Simulation summary

SevenNet-l3i5 (machine-learned potential) gives Ba₂TiPbO₆ (P4/mmm, No. 123) a bulk elastic modulus of 120 GPa.